Calculated properties

Compound, Space group, Method, Magnetization M [Bohr magnetons per atom]
Ca1 Co1 In1 Si1 V4, #51, r²SCAN, 0.0